First-principles data

Compound, System, Functional, Remark, Result
HfO2 in space group Pca2₁ (No. 29), (101) film at +3% biaxial strain, r2SCAN+rVV10, not checked against measurements, "average low-frequency dielectric constant at constant strain 25.3; ε⊥ (static, normal to the film plane, fixed strain) 21.9; average high-frequency dielectric constant ε∞ 4.72; static dielectric constant along the long a axis at fixed strain 19.9; static dielectric tensor component ε22 at constant strain 28.9; εcc(0) at fixed strain, c being the polar axis 27.2"
"tetragonal (P42/nmc) phase of HfO2 doped with Be on 6.25% of cation sites, with 3.12% of the O sites vacant for charge compensation", "stress-free, one quasi-random Hf30Be2O62 cell", DFT (LDA), "the same calculation in r2SCAN+rVV10 missed its lab check; the tetragonal cell is distorted, and is tetragonal only on average", average low-frequency dielectric constant at constant strain 29.2; smallest principal value of εr^S (static) 21.2; intermediate principal value of the clamped static dielectric tensor 28.7; largest principal static εr at constant strain 37.7
Pca2₁ HfO2 with La on 6.25% and Nb on 6.25% of the cation sites, "(001) film at 0% biaxial strain, one quasi-random Hf28La2Nb2O64 cell", DFT-PBEsol, not checked against measurements, "average low-frequency dielectric constant at constant strain 24.9; ε⊥ (static, normal to the film plane, fixed strain) 25.1; average high-frequency dielectric constant ε∞ 5.27; static dielectric constant along the long a axis at fixed strain 21.9; static dielectric tensor component ε22 at constant strain 27.8; εcc(0) at fixed strain, c being the polar axis 25.1"
tetragonal (P42/nmc) HfO2 with Al on 3.12% of the cation sites and F on 1.56% of the anion sites, "stress-free, one quasi-random Hf31AlO63F cell", DFT-r2SCAN, "the same calculation in r2SCAN+rVV10 missed its lab check; the tetragonal cell is distorted, and is tetragonal only on average; functionals disagree widely", average low-frequency dielectric constant at constant strain 28.1; smallest principal value of εr^S (static) 17.7; intermediate principal value of the clamped static dielectric tensor 33.0; largest principal static εr at constant strain 33.5
polar orthorhombic (Pca21) ZrO2 with Ga on 6.25% of the cation sites and F on 3.12% of the anion sites, "stress-free, one quasi-random Zr30Ga2O62F2 cell", DFT-r2SCAN, -, "average low-frequency dielectric constant at constant strain 25.8; static dielectric constant along the long a axis at fixed strain 21.3; static dielectric tensor component ε22 at constant strain 27.6; εcc(0) at fixed strain, c being the polar axis 28.4"
monoclinic (P21/c) ZrO2 with Sc on 6.25% of the cation sites and compensating vacancies on 1.56% of the O sites, "clamped to the polar phase's (111) plane at 0% biaxial strain, in its own lowest orientation, one quasi-random Zr30Sc2O63 cell", DFT-PBEsol, not checked against measurements; the monoclinic phase is strongly distorted, "average low-frequency dielectric constant at constant strain 27.3; out-of-plane static dielectric constant at constant strain, long axis about 55° and twofold axis about 55° off the film normal, the normal lying in its acute angle 23.6; average high-frequency dielectric constant ε∞ 5.25; smallest principal value of εr^S (static) 18.4; intermediate principal value of the clamped static dielectric tensor 25.4; largest principal static εr at constant strain 38.3"
monoclinic ZrO2 (P21/c) alloyed with Ge at 25% of the metal sites, "stress-free, one quasi-random Zr24Ge8O64 cell", DFT-HSE06, the monoclinic phase is strongly distorted, average low-frequency dielectric constant at constant strain 20.6; smallest principal value of εr^S (static) 16.1; intermediate principal value of the clamped static dielectric tensor 20.6; largest principal static εr at constant strain 25.2
"ZrO2:Ge (Pca2₁, Ge on 6.25% of cation sites)", "(001) film at +2% biaxial strain, one quasi-random Zr30Ge2O64 cell", r2SCAN+rVV10, not checked against measurements, "average low-frequency dielectric constant at constant strain 29.4; ε⊥ (static, normal to the film plane, fixed strain) 32.6; average high-frequency dielectric constant ε∞ 4.97; static dielectric constant along the long a axis at fixed strain 21.0; static dielectric tensor component ε22 at constant strain 34.6; εcc(0) at fixed strain, c being the polar axis 32.6"
"P21/c HfO2 with 12.5% of the cations replaced by Nd, charge-balanced by O vacancies at 3.12% site concentration", "stress-free, one quasi-random Hf28Nd4O62 cell", r2SCAN+rVV10, -, average low-frequency dielectric constant at constant strain 17.8; smallest principal value of εr^S (static) 15.3; intermediate principal value of the clamped static dielectric tensor 18.4; largest principal static εr at constant strain 19.8
monoclinic (P21/c) HfO2 with Al on 6.25% of the cation sites and Nb on 6.25% of the cation sites, "clamped to the polar phase's (001) plane at -2% biaxial strain, in its own lowest orientation, one quasi-random Hf28Al2Nb2O64 cell", DFT-r2SCAN, not checked against measurements, "average low-frequency dielectric constant at constant strain 18.1; out-of-plane static dielectric constant (constant strain, long axis parallel to the film normal, twofold axis perpendicular to it) 15.5; average high-frequency dielectric constant ε∞ 4.64; smallest principal value of εr^S (static) 15.0; intermediate principal value of the clamped static dielectric tensor 19.5; largest principal static εr at constant strain 19.8"
"Si:HfO2 (tetragonal P42/nmc, 12.5 cat.% Si, clustered on adjacent cation sites)", "stress-free, Hf28Si4O64 cell", r2SCAN+rVV10, "this method missed its lab check; the tetragonal cell is distorted, and is tetragonal only on average", average low-frequency dielectric constant at constant strain 27.2; smallest principal value of εr^S (static) 18.6; intermediate principal value of the clamped static dielectric tensor 29.0; largest principal static εr at constant strain 34.1
perovskite SrHfO3 with 1 Sr for Hf and 1 O vacancy in 8 formula units, "lowest arrangement found, stress-free, space group P1, pseudocubic axes a ≤ b ≤ c, single domain at 0 K and fixed strain", r2SCAN+rVV10 with PBEsol's Born charges and ε∞, this method missed its lab check, average static permittivity ⟨εs⟩ 27.5; static dielectric constant ε0 in the a direction 26.6; b-axis static dielectric constant 28.6; static dielectric constant along c 27.3
anatase-type TiO2, "(100) film at 0% biaxial strain, space group I41/amd, the ideal anatase cell's axes, single domain at 0 K and fixed strain", r2SCAN+rVV10 with PBEsol's Born charges and ε∞, this method missed its lab check, average static permittivity ⟨εs⟩ 47.7; static εr perpendicular to the film surface 57.6; static dielectric constant ε0 in the a direction 57.6; b-axis static dielectric constant 57.8; static dielectric constant along c 27.7
"TiO2 (anatase, 8 f.u.) with Gd on 1 of the Ti sites and F on 1 of the O sites", "lowest arrangement found, stress-free, space group Cm, the ideal anatase cell's axes a ≤ b, single domain at 0 K and fixed strain", DFT-PBEsol, "the same calculation in r2SCAN+rVV10 missed its lab check; a very soft mode makes the permittivity uncertain along one axis; functionals disagree over twofold along one direction; the cell is polar, so this may be a frozen ferroelectric's response", average static permittivity ⟨εs⟩ 123; static dielectric constant ε0 in the a direction 42.9; b-axis static dielectric constant 300; static dielectric constant along c 25.3
"P21/c Hf0.5Zr0.5O2 with 6.25% of the cations replaced by Lu, charge-balanced by O vacancies at 1.56% site concentration", "clamped to the polar phase's (111) plane at 0% biaxial strain, in its own lowest orientation, one quasi-random Hf15Zr15Lu2O63 cell", r2SCAN+rVV10, not checked against measurements; the monoclinic phase is strongly distorted, "average low-frequency dielectric constant at constant strain 25.8; out-of-plane static dielectric constant at constant strain, long axis about 55° and twofold axis about 55° off the film normal, the normal lying in its acute angle 23.1; average high-frequency dielectric constant ε∞ 4.66; smallest principal value of εr^S (static) 16.6; intermediate principal value of the clamped static dielectric tensor 24.0; largest principal static εr at constant strain 36.8"
polar orthorhombic (Pca21) Hf0.5Zr0.5O2 with Er on 12.5% of the cation sites and compensating vacancies on 3.12% of the O sites, "stress-free, one quasi-random Hf14Zr14Er4O62 cell", DFT-PBEsol, -, "average low-frequency dielectric constant at constant strain 25.7; static dielectric constant along the long a axis at fixed strain 21.6; static dielectric tensor component ε22 at constant strain 25.8; εcc(0) at fixed strain, c being the polar axis 29.6"